DFT results

formula & symmetry & functional & CIELAB lightness L* & a* value & colour coordinate b* & C* (CIELAB color) \\
\hline
Zr3NbAl2C2 & P3m1 & r²SCAN & 72 & 2 & -2 & 3 \\
orthorhombic In1 Pt2 Y6 & Immm & r²SCAN & 77 & 0.00 & 6 & 6 \\
tetragonal Au4 Ca2 Ga3 Ge1 & P$\bar{4}$m2 & r²SCAN & 86 & -1 & 7 & 7 \\
monoclinic H2 Te2 Ti1 & C2/m & r²SCAN+rVV10 & 58 & -6 & -1 & 6 \\
monoclinic Au3 Ga2 In1 & P2$_{1}$/m & r²SCAN & 88 & 1 & 0.00 & 1 \\
tetragonal Ge1 In1 Pt1 & P4/nmm & r²SCAN & 82 & 3 & 8 & 9 \\
tetragonal As1 Ga1 Pd2 Sr1 & P4/nmm & r²SCAN & 80 & 1 & 19 & 19 \\
ScRu2Sn & P4/mmm & r²SCAN & 74 & -1 & 4 & 5 \\
rhombohedral Ag3 Mg3 Sc2 & R3m & r²SCAN & 77 & 1 & 6 & 6 \\
orthorhombic Ca1 Ga3 Pd1 & Cmcm & r²SCAN & 82 & -2 & 7 & 7 \\
monoclinic Ni1 Pd3 Si4 & P2$_{1}$/m & r²SCAN & 75 & 0.00 & -1 & 1 \\
orthorhombic Ge2 Lu1 Ni1 & Immm & r²SCAN & 77 & -2 & 3 & 4 \\
Nb3V3Ir2 & R32 & r²SCAN & 85 & -1 & 4 & 4 \\
hexagonal Pt3 Y1 Zn2 & P6/mmm & r²SCAN & 80 & 1 & -6 & 6 \\
hcp Li & - & r²SCAN & 97 & 0.00 & 0.00 & 0.00 \\
Hf4Zn & I4/mmm & r²SCAN & 76 & 1 & 3 & 4 \\
Y5SnS4 & I4/m & r²SCAN & 60 & -1 & -5 & 5 \\
rhombohedral ordered W$_{0.25}$Mo$_{0.75}$ & R$\bar{3}$m & r²SCAN & 81 & 1 & 0.00 & 1 \\
tetragonal ordered Hf$_{0.8}$Ti$_{0.2}$Ru & P4/mmm & r²SCAN & 78 & 1 & 2 & 2 \\
trigonal Ir1 Pd1 Ru1 & P3m1 & r²SCAN & 89 & 1 & 1 & 2 \\
trigonal O8 Tc2 Yb1 & P$\bar{3}$m1 & r²SCAN+rVV10 & 44 & -1 & -9 & 9 \\
monoclinic Bi4 Ca1 La1 Y2 & P2/m & r²SCAN+rVV10 & 64 & 0.00 & 2 & 2 \\
hexagonal C6 Cs1 & P6$_{3}$/mmc & r²SCAN & 78 & -15 & 65 & 67 \\
tetragonal C1 Ca1 Cu1 Fe1 & P4/nmm & r²SCAN & 74 & 2 & 1 & 2 \\